Simulation summary

r2SCAN+D3(BJ) gives Sr2PdPtO6 [#149] an average ε∞ of 4.645 and a n∞ (orientational average) of 2.155.
HSE06 predicts that Zr2SiP3 [P-4m2] has a computed band-gap energy of 0.00 eV.
rVV10 predicts that SrPbO2 [#26] has a cell volume per atom of 18.1 Å³ per atom.
PBEsol gives TiZr2N3 [#194] a formation energy of -1.70 eV per atom.
PBEsol+D3(BJ) gives Cu2HgSiSe4 [#121] (ε_biax = -3% in the (001) plane) a cell volume per atom of 21.1 Å³ per atom.
HSE06 predicts that Cs2Pb2Cl5Br [Amm2] has a computed band-gap energy of 2.95 eV.
LDA gives Cs3YNb2O8 [#164] (remark: doubtful: it includes the strain energy of another functional's geometry) a formation energy of -2.93 eV per atom.
SevenNet-l3i5 (machine-learned potential) predicts that AgAlSnS4 [#82] has a cell volume per atom of 24.9 Å³ per atom.
vdW-DF2 gives CdSn3O4 [#38] (ε_biax = -1% in the (001) plane) an elastic strain energy of 1.414 meV atom⁻¹ and an average in-plane stress (tensile positive) of -1.091 GPa.
HSE06 predicts that PdNiSi2 [#26] has a near-Fermi-level density of states (DOS, window half-width ≈ 0.2 eV) of 0.224 states/eV per atom.
r²SCAN gives Zn3TeS2 [#24] a min. optical phonon freq. at Γ (imag. as negative) of 52.13 cm^-1, an average ε∞ of 8.376 and a n∞ (orientational average) of 2.894.
BEEF-vdW gives Ba2CaO3 [#71] a cell volume per atom of 19.4 Å³ per atom.
TM predicts that Mg2PtCu [#123] has a formation energy of -0.39 eV per atom.
HSE06 gives RbMg4P2As [#123] a formation energy of -0.74 eV per atom.
PET-MAD-S 1.6 (machine-learned potential) gives TiAg2In4 [#123] a bulk modulus B of 72 GPa.
LDA gives Ba2SrCa3As6 [#155] a bulk modulus B of 48 GPa.
r²SCAN gives CsKScInCl6 [#146] a lattice parameter along the a axis of 7.876 Å, a length of lattice vector c of 17.87 Å, a crystallographic density Dx of 2.825 g/cm3 and an avg. NN distance rNN of 2.725 Å.
PBEsol gives Hf3FeRh2 [#123] an elastic constant C13 of 186.3 GPa, an elastic constant C33 of 229.1 GPa, an elastic constant C44 of 61.53 GPa, a largest local spin magnetic moment μ_spin of 0.549 μB, a polycrystalline Poisson's ratio ν (Hill average) of 0.393 and a longitudinal sound velocity vl (polycrystalline) of 4.217 km s⁻¹.
rVV10 gives In3GaTe2SeS [Cm] (+6.75% shear strain between [001] and [010]) (remark: without LO-TO splitting) a highest Γ-point phonon frequency of 260 cm^-1.
r²SCAN gives VSiC2 [#31] a formation energy of -0.02 eV per atom.
mBEEF gives LaYRu4 [#216] a near-Fermi-level density of states (DOS, window half-width ≈ 0.2 eV) of 1.082 states/eV per atom.
N12 gives ordered Mg0.75Zn0.25O [#221] (under biaxial strain of +2% in the (001) plane, other dimensions fixed) a computed band-gap energy of 2.58 eV.
LDA predicts that In2AlBAs4 [#38] (ε_biax = +0.75% in the (001) plane) has an elastic strain energy of 0.759 meV atom⁻¹ and an average in-plane stress (tensile positive) of 0.757 GPa.
HSE06 predicts that Pb2Sn2SeSTe2 [#6] has an E_mix (ref. PbSnSTe and PbSnSeTe, both P21/m) of 1.060 meV atom⁻¹.